MgCd2Zn2O5 in Cm, Fe substituting for Zn (site 2 of 2), 1 in 6 by PBEsol (remark: doubtful: the moment doesn't fit the electron count, so bands are partly filled on this k-mesh) -> calculated energy of the lowest unoccupied state relative to the highest occupied state 0.000 eV